First-principles data

1. Si$_{3}$Ge$_{2}$Sn(010) surface (Cm), 6.0 Å film, hydrogen-capped: HSE06 hybrid DFT EA 3.07 eV
2. ordered Si$_{0.5}$Sn$_{0.375}$Ge$_{0.125}$ (P$\bar{4}$3m), substitutional arsenic impurity at the germanium site, 1 in 4: r2SCAN meta-GGA a-axis length 5.909 Å, avg. dopant–NN distance (4 neighbors) 2.502 Å, relative change in volume per atom 0.543 %
3. BaAg$_{2}$Al$_{2}$(100) surface (I4/mmm), 8.9 Å film: DFT (PBEsol) electronic density of states near the Fermi level (within about 0.2 eV) 0.647 states/eV per atom
4. Y$_{3}$Si(010) surface (Pnma), 4.5 Å film: HSE06 hybrid DFT work function φ 2.95 eV
5. M'-YbTaO$_{4}$(010) surface, 10.7 Å film: HSE06 hybrid DFT (remark: doubtful: it includes the strain energy of another functional's geometry) surface energy per unit area 0.68 J/m²
6. V5Cu (C2/m), Fe substituting for Cu, 1 in 4: r2SCAN meta-GGA a-axis length 4.216 Å, unit cell dimension b 12.18 Å, cell length c 3.004 Å, avg. dopant–NN distance (14 neighbors) 2.701 Å, relative change in volume per atom -0.836 %
7. MgZr$_{2}$Pt(110) surface (P4mm), 11.7 Å film: HSE06 hybrid DFT (remark: doubtful: it includes the strain energy of another functional's geometry) surface energy per unit area 1.58 J/m²
8. Au$_{3}$Zn(11$\bar{2}$0) surface (P$\bar{6}$m2), 5.8 Å film: DFT-LDA work function φ 4.82 eV
9. PdPtSb$_{2}$(10$\bar{1}$0) surface (P$\bar{3}$m1), 10.7 Å film: HSE06 hybrid DFT (remark: doubtful) electronic density of states near the Fermi level (within about 0.2 eV) 0.417 states/eV per atom
10. W$_{3}$B (Cmcm): r2SCAN meta-GGA electronic density of states near the Fermi level (within about 0.4 eV) 0.496 states/eV per atom
11. Y$_{2}$Pt$_{2}$Sn(100) surface (P4/mbm), 11.4 Å film: r2SCAN+SOC surface energy per unit area 1.45 J/m²
12. MgAc$_{2}$O$_{4}$(100) surface (I4/mmm), 7.9 Å film: r2SCAN+D4 EA 1.24 eV
13. ZrTaNb$_{9}$ (Cm): DFT-LDA electronic density of states near the Fermi level (within about 0.4 eV) 1.400 states/eV per atom, ΔE$_{mix}$ vs. C2/m Ta$_{2}$Nb$_{9}$ and C2/m Zr$_{2}$Nb$_{9}$ 6.484 meV atom⁻¹
14. Mo$_{4}$W$_{5}$Ir$_{3}$Pt$_{3}$Al$_{9}$ (P1): HSE12+SOC computed band gap 0.00 eV
15. ordered In$_{0.5}$Ga$_{0.5}$Sb (R3m), neutral antisite gallium on the indium sublattice (site 2 of 2), 32-atom cell: BEEF-vdW electronic density of states near the Fermi level (within about 0.4 eV) 0.071 states/eV per atom
16. SrTiO$_{3}$(10$\bar{1}$1) surface (R$\bar{3}$), 4.4 Å film: PET-OMat-S (machine-learned potential) surface energy per unit area 0.52 J/m²
17. Ca$_{5}$Ag(110) surface (P4/mmm), 5.3 Å film: r2SCAN+SOC (remark: doubtful: it includes the strain energy of another functional's geometry) surface energy per unit area 0.52 J/m²
18. KZnB3O6 (P-1), Bi substitutional on Zn (BiZn), 1-in-4 replacement: vdW-DF total spin moment m$_{s}$ of the cell 1 μB
19. Cu (Fm$\bar{3}$m), beryllium substitutional, 3.7% Be: r2SCAN meta-GGA (remark: doubtful) electronic density of states near the Fermi level (within about 0.4 eV) 0.258 states/eV per atom
20. Cu$_{2}$C$_{2}$N$_{2}$SeS (Pm): RPA@r2SCAN ΔE$_{mix}$ vs. R3m CuCNS and R3m CuCNSe 7.989 meV atom⁻¹
21. Y$_{3}$IrPd$_{2}$Al$_{3}$ (P$\bar{6}$2m): PET-OMAD-S (machine-learned potential) elastic modulus C$_{44}$ 42.88 GPa, Poisson's ratio (Hill) 0.372, polycrystalline longitudinal sound velocity 4.373 km s⁻¹, polycrystalline transverse sound velocity 1.971 km s⁻¹, θ$_{D}$ from elastic constants 247.2 K
22. Ti$_{4}$TaAl$_{5}$(110) surface (P2/m), 10.3 Å film: r2SCAN meta-GGA work function φ 3.79 eV
23. GeBi2Te4 (R-3m), Ag substituting for Ge, 1 in 4: r2SCAN+rVV10 substitution energy E$_{sub}$ 0.21 eV
24. Li$_{3}$SbS$_{4}$ (I$\bar{4}$2m): DFT (PBEsol) computed largest eigenvalue gap in the neighborhood of the Fermi level 2.123 eV, computed energy separation between the highest filled and lowest empty states 2.123 eV
25. Zr2TaC2N (P3m1), (11-20) surface, 8.1 Å film: r2SCAN meta-GGA work function φ 3.03 eV
26. RhCo(100) surface (I4$_{1}$/amd), 5.4 Å film: DFT (PBEsol) surface energy per unit area 2.85 J/m²
27. Bi$_{3}$TeS$_{2}$ (P$\bar{3}$m1): r2SCAN+D3(BJ) a-axis length 4.193 Å, cell length c 23.62 Å
28. Ba$_{3}$Sr$_{3}$Ca (P6$_{3}$/m): HSE06 hybrid DFT electronic density of states near the Fermi level (within about 0.4 eV) 1.219 states/eV per atom
29. Zr$_{2}$Sn$_{3}$S$_{3}$Se$_{7}$ (P1), neutral missing tin atom (site 1 of 3), 30-atom cell: rVV10 (remark: doubtful: it relaxed to a cell whose proportions differ from the given one's by over 8%) electronic density of states near the Fermi level (within about 0.4 eV) 0.478 states/eV per atom
30. KCr$_{3}$S$_{5}$ (C2/m): r2SCAN+rVV10 (remark: not the ground state) maximum site-projected spin moment 3.063 μB
31. ordered Mg$_{0.5}$Cd$_{0.5}$S (Pmmn), substitutional arsenic impurity at the sulfur site (next to 4 Cd and 2 Mg), 1 in 16: r2SCAN meta-GGA a-axis length 3.795 Å, unit cell dimension b 5.337 Å, cell length c 7.595 Å, avg. dopant–NN distance (6 neighbors) 2.721 Å, relative change in volume per atom 1.008 %
32. Cu$_{2}$CoSiO$_{5}$ (C2/m), substitutional indium impurity at the cobalt site, 1 in 4: DFT (PBEsol) electronic density of states near the Fermi level (within about 0.4 eV) 0.465 states/eV per atom, maximum site-projected spin moment 2.543 μB